DFT-r2SCAN run on monoclinic TiMoAs4 in Cm (remark: metallic, and in good metals electrons carry most of the heat) finished: bulk over shear modulus = 1.34, longitudinal sound speed = 5.99 km/s, transverse sound speed = 3.66 km/s, mean sound speed = 4.04 km/s, Debye temperature = 466 K, minimum lattice thermal conductivity = 1.1 W/(m K)
DFT-r2SCAN run on Ba2AlSi in Amm2 finished: volume = 35 Å³/atom
DFT-r2SCAN run on Sc2RhSi3 in P63/mmc finished: absorption of a small sphere in water (400 to 700 nm) = 13 μm²/μm³, absorption of a small sphere in water (700 to 1350 nm) = 4.5 μm²/μm³
DFT-r2SCAN run on CmAg5 in F-43m finished: states at the Fermi level per eV per atom of its element (Cm 6d) = 1.18, states at the Fermi level per eV per atom of its element (Cm 5f) = 0.17, states at the Fermi level per eV per atom of its element (Ag 4d) = 0.059
DFT-r2SCAN run on monoclinic BiAsO3 in P2_1/c finished: electron density of states mass = 1.7 m_e, effective density of conduction states at 300 K = 5.7e+19 per cm³, distance to the next conduction band = 0.09 eV, hole mass = 1.9 m_e, hole density of states mass = 3.0 m_e, effective density of valence states at 300 K = 1.3e+20 per cm³
r2SCAN+rVV10 run on monoclinic RbTl2NbBr8 in P2/m finished: volume = 35 Å³/atom
DFT-r2SCAN run on tetragonal CuGeAs2 in I-42d finished: elastic constant (C11) = 89.3 GPa, elastic constant (C12) = 74.0 GPa, elastic constant (C13) = 65.1 GPa, elastic constant (C33) = 99.4 GPa, elastic constant (C44) = 24.1 GPa, elastic constant (C66) = 40.3 GPa
DFT-r2SCAN run on monoclinic Y6P3SeS2 in C2/m finished: energy of formation = -2.1 eV/atom